Simulation summary

1. InSb (#156), substitutional erbium on the indium site, substituted fraction x = 1/18: DFT (PBEsol) unit cell dimension a 4.618 Å, c-axis lattice parameter 7.596 Å, average bond length at the dopant site (4 nearest neighbors) 2.971 Å, relative change in mean atomic volume 1.077 %
2. Ti6PtGe2 (P-62m): r2SCAN meta-GGA unit cell dimension a 7.197 Å, c-axis lattice parameter 3.292 Å, crystallographic density Dx 7.056 g/cc, average nearest-neighbor distance 2.631 Å, smallest interatomic separation 2.536 Å